compound; case; method; remark; d_O-Si [Å]; O–V bond length to the adsorbate [Å]
α-cristobalite SiO2(101) with 4.9 single silanols per nm²; "surface O atom (bonded to Si, and to V of the adsorbate; level with the adsorbate-free surface's top heavy atom) beside the adsorbed product of the step O-VOCl2* + H → O-VOCl* + HCl (earlier: VOCl3 binds at O-H and loses Cl as HCl), coverage 0.61 per nm²"; r2SCAN+rVV10; the product may have lower forms; 1.62; 1.81